Computed values

Li5Sn (Cmcm); derived from the RPA on formation and cohesion (on r2SCAN's orbitals); formation energy per Li atom by the RPA -0.39 eV